Simulation summary

crystal; case; functional; remark; result
Ru(Me-amd)2(CO)2 adsorbed on Ru/Si-terminated CsCl-type RuSi(110); Me-amd: N,N'-dimethylacetamidinate; detailed balance with unit sticking on rev-vdW-DF2; this method missed its lab check on binding energies; log10 k_des(400 °C) in s⁻¹ 12.9
(10-10) surface of fluorinated wurtzite-type ZnO, 11.9 F atoms/nm²; ligand transfer F* + SiBr(CH3)3 → Br* + SiF(CH3)3, which hands Br to a top Zn atom (originally bonded to 4 F and 1 O), 1.34 nm² cell; rev-vdW-DF2//r²SCAN+rVV10; "not checked against measurements; the surface is metastable, as it has a lower form"; "energy of the lowest-energy bound state located relative to the separated reactants -1.70 eV; ΔE (most strongly bound state found → separated products) 0.59 eV"